Computed values

[GFN1-xTB (tight binding)] GaAl3As3Sb in P3m1, +1.2% biaxial strain in the (0001) plane (remark: without LO-TO splitting): highest Γ-point phonon frequency = 385 cm-1
[DFT (PBEsol)] TiNbMoRu in F-43m: average volume per atom = 15.2 Å³/atom